According to transition-state theory on r2SCAN+rVV10, one CH4 molecule in low-k organosilicate glass (SiCOH) with a 2:3 CH3:Si ratio (Si27C18O45H54 supercell) (at one supercell's bottleneck, with a closest H–H contact of 2.03 Å and its centre 1.69 Å from the nearest atom of the empty host) (remark: not checked against measurements; the glass is a bond-switching model; uncertain by an order of magnitude or more; a real film may be far more permeable) has a base-10 logarithm of the gas permeability of that cell in mol/(m·s·Pa) at 25 °C in the dilute limit of -26.1, a base-10 logarithm of the gas permeability of that cell in mol/(m·s·Pa) at 200 °C in the dilute limit of -21.8 and a base-10 logarithm of the gas permeability of that cell in mol/(m·s·Pa) at 400 °C in the dilute limit of -19.5.